Simulation summary

Formula	System	Functional	Remark	Result
non-crystalline SiO₂ with 4.1 surface OH groups per square nanometer	tricarbonyl(trimethylenemethane)ruthenium adsorbed on a full inhibitor layer of CF3COOH (bound by CF3COOH + OH* → C2O2F3* + H2O; 3.4 per nm²), 1.45 nm² cell	transition-state theory on optB88-vdW//r2SCAN+rVV10	not checked against measurements; one patch of a glass that a learned potential made; the slab has a lower form; with estimated vibrations	Arrhenius E_des for intact molecular desorption at 250 °C 0.66 eV; log10 k_des (k_des in s⁻¹) for desorption of the intact molecule at 150 °C 9.7; log10 k_des (k_des in s⁻¹) for desorption of the intact molecule at 250 °C 11.2; log10 k_des (k_des in s⁻¹) for desorption of the intact molecule at 350 °C 12.2
bare W(110) slab	tris(dimethylamino)silane adsorbed, 1.13 nm² cell	transition-state theory on optB88-vdW//r2SCAN+rVV10	not checked against measurements	Arrhenius E_des for intact molecular desorption at 250 °C 1.75 eV; log10 k_des (k_des in s⁻¹) for desorption of the intact molecule at 150 °C 0.7; log10 k_des (k_des in s⁻¹) for desorption of the intact molecule at 250 °C 4.8; log10 k_des (k_des in s⁻¹) for desorption of the intact molecule at 350 °C 7.4; log10 k_des (k_des in s⁻¹) for desorption of the intact molecule at 450 °C 9.4
a-Si₃N₄ with 4.3 NH₂/nm² and 4.3 NH/nm²	RuO4 adsorbed on a full inhibitor layer of benzotriazole (bound by benzotriazole + NH2* → C6H4N3* + NH3; 3.4 per nm²), 1.16 nm² cell	transition-state theory on optB88-vdW//r2SCAN+rVV10	not checked against measurements; one patch of a glass that a learned potential made; the slab has a lower form; with estimated vibrations	Arrhenius E_des for intact molecular desorption at 250 °C 0.67 eV; log10 k_des (k_des in s⁻¹) for desorption of the intact molecule at 150 °C 7.4; log10 k_des (k_des in s⁻¹) for desorption of the intact molecule at 250 °C 8.9; log10 k_des (k_des in s⁻¹) for desorption of the intact molecule at 350 °C 10.0